DFT results

ordered TaMoAs0.5P1.5 (Cm) | DFT (PBEsol) | lattice parameter a 11.70 Å | b-axis length 3.303 Å | c-axis lattice parameter 6.547 Å | density 9.863 g/cc | mean NN distance 2.483 Å | β angle of the conventional unit cell 106.2 °
ordered AlP0.5As0.5 (Cm) | DFT (PBE) | lattice parameter a 13.18 Å | b-axis length 3.976 Å | c-axis lattice parameter 6.885 Å | density 2.989 g/cc | mean NN distance 2.411 Å | β angle of the conventional unit cell 100.0 °
Mg2La (I41/amd) | DFT (PBE) | lattice parameter a 6.218 Å | c-axis lattice parameter 8.767 Å | density 3.675 g/cc | mean NN distance 3.282 Å | avg. distance from La to its 16 NNs 3.682 Å [observed: Mg2La (Fd-3m): density 3.677 g/cm³]
ordered In0.2Ga0.4Al0.4N (Cm), N-site C (site 5 of 5), x_C = 10% | DFT (PBEsol) | lattice parameter a 16.84 Å | b-axis length 3.226 Å | c-axis lattice parameter 4.543 Å | doped-site bond distance d_avg, averaged over the 4 nearest neighbours 1.981 Å | lattice volume change on a per-atom basis 1.477 %